Within r2SCAN+rVV10, a freestanding ZrO2 membrane with (011) faces and 8 cation layers, derived from the monoclinic P21/c polymorph (lateral cell dimensions optimized, as-cut areas used, no adsorbates) (remark: not checked against measurements) is found to have an avg. cation Bader charge, cation layer no. 1 from surface, avg. of both faces of 2.60 e, an avg. cation Bader charge, cation layer no. 2 from surface, avg. of both faces of 2.66 e, an avg. cation Bader charge, cation layer no. 3 from surface, avg. of both faces of 2.67 e and an avg. cation Bader charge, cation layer no. 4 from surface, avg. of both faces of 2.67 e.

Within r2SCAN+rVV10, an unsupported 8-cation-layer (100) slab cleaved from ferroelectric o-Hf0.5Zr0.5O2 (Pca21) (spontaneous polarization along c, Hf/Zr/Hf/Zr plane sequence, bare slab) (remark: not checked against measurements) is found to have a layer-averaged cation Bader charge (cation layer 1, numbered from the positive face of the polarisation) of 2.59 e, a layer-averaged cation Bader charge (cation layer 2, numbered from the positive face of the polarisation) of 2.66 e, a layer-averaged cation Bader charge (cation layer 3, numbered from the positive face of the polarisation) of 2.67 e, a layer-averaged cation Bader charge (cation layer 4, numbered from the positive face of the polarisation) of 2.67 e, a layer-averaged cation Bader charge (cation layer 5, numbered from the positive face of the polarisation) of 2.67 e and a layer-averaged cation Bader charge (cation layer 6, numbered from the positive face of the polarisation) of 2.67 e.

Within r2SCAN+rVV10, a free-standing (001) film of 4 cation layers cut from tetragonal (P42/nmc) HfO2 (indexed on a 3.6 × 3.6 × 5.2 Å cell, in-plane lattice relaxed, with areas as cut, bare) (remark: not checked against measurements; the film left that phase as it relaxed, and what it became depends on the search) is found to have an avg. cation Bader charge, cation layer no. 1 from surface, avg. of both faces of 2.60 e and an avg. cation Bader charge, cation layer no. 2 from surface, avg. of both faces of 2.64 e.